DFT-r2SCAN predicts that Ir2SrBa7S12 (R32) has an enthalpy of mixing ΔH_mix from the R-3c end members Ba4IrS6 and Sr4IrS6 of -12.92 meV/atom. DFT-r2SCAN gives IrSr3BaS6 (R-3c) an enthalpy of mixing ΔH_mix from the R-3c end members Ba4IrS6 and Sr4IrS6 of 29.52 meV/atom.